First-principles data

We ran DFT-PBEsol on Lu2TaNbO8 (space group P-1) and found that its directionally averaged hole effective mass (harmonic mean) is 1.728 m₀. We ran DFT (LDA) on orthorhombic InAl2Sb3 (space group Imm2) and found that its directionally averaged hole effective mass (harmonic mean) is 0.102 m₀. When RbF5 (space group I41/amd) is calculated with r²SCAN+D3(BJ), the directionally averaged hole effective mass (harmonic mean) is 0.548 m₀. When cubic YGaO3 (space group Pm-3m) (at the lattice parameters of LaGaO3) is calculated with rSCAN, the directionally averaged hole effective mass (harmonic mean) is 0.824 m₀. When HfSn3S8 (space group P3m1) is calculated with rev-vdW-DF2, the directionally averaged hole effective mass (harmonic mean) is 1.125 m₀. We ran DFT-PBEsol on rhombohedral SrLa2HfO6 (space group R-3) and found that its directionally averaged hole effective mass (harmonic mean) is 1.678 m₀. We ran optB88-vdW on monoclinic C5H4Br2OS2 (space group C2/c) (4 GPa) and found that its directionally averaged hole effective mass (harmonic mean) is 0.756 m₀. We ran DFT-r2SCAN on Cs2KCrBrCl5 (space group I4mm) (remark: doubtful) and found that its directionally averaged hole effective mass (harmonic mean) is 5.565 m₀. When orthorhombic Ba2Al2O5 (space group Immm) is calculated with DFT-PBEsol (remark: doubtful), the directionally averaged hole effective mass (harmonic mean) is 1.905 m₀. We ran GAM on hexagonal CsAs4N3O6 (space group P6/mmm) and found that its directionally averaged hole effective mass (harmonic mean) is 2.885 m₀. We ran DFT-PBEsol on hexagonal delafossite YCuO2 (ε_biax = -4.5% in the (0001) plane) (remark: doubtful) and found that its directionally averaged hole effective mass (harmonic mean) is 1.542 m₀. When tetragonal ordered MgSn0.5Si0.5As2 (space group I-4) (+2% equibiaxial strain in (100), other strain components zero) is calculated with DFT-r2SCAN, the directionally averaged hole effective mass (harmonic mean) is 0.249 m₀, the median optical transition energy E_med is 3.986 eV, the E_strain is 7.895 meV per atom and the ⟨σ∥⟩ (tension positive) is 2.411 GPa. When triclinic TeSe3O (space group P1) is calculated with TASK, the directionally averaged hole effective mass (harmonic mean) is 0.811 m₀. When tetragonal SrZrN2 (space group I-42d) (1.5 GPa) is calculated with DFT-r2SCAN, the directionally averaged hole effective mass (harmonic mean) is 1.117 m₀. When monoclinic ordered YTa0.5Nb0.5O4 (space group P2) is calculated with DFT-PBEsol, the directionally averaged hole effective mass (harmonic mean) is 1.755 m₀. When tetragonal BaCdAsF (space group P4/nmm) (+0.75% [001] uniaxial strain) is calculated with DFT-PBEsol, the directionally averaged hole effective mass (harmonic mean) is 0.344 m₀, the E_strain is 0.164 meV per atom and the uniaxial normal stress (compression negative) is 0.329 GPa.